First-principles data

AgEuSeF (P4/nmm), +3% [110] uniaxial strain; HSE06; maximum spin magnetic moment on a single atom 6.878 μB; E_strain 3.348 meV per atom; uniaxial stress (tension positive) 1.714 GPa
ReNbSeTe3 (P3m1); optB88-vdW (remark: doubtful: a missing or small moment may come from starting with too little spin, or none); maximum spin magnetic moment on a single atom 0.161 μB